{"compound": "hydroxylated (-111) face of monoclinic-phase HfO2 bearing 2.3 terminal and 2.3 bridging OH groups per square nanometer", "system": "surface Hf atom (bonded to 6 O, and to N of the adsorbate; 1.5 Å below the adsorbate-free surface's top heavy atom) beside intact adsorbed HfCp(NMe2)3, coverage 0.76 per nm²", "method": "r²SCAN on r²SCAN+rVV10 geometries", "Q_Bader of Hf (ground state) [e]": 2.67, "final-state partial charge on Hf from Bader analysis, including the charge of the core hole [e]": 2.79}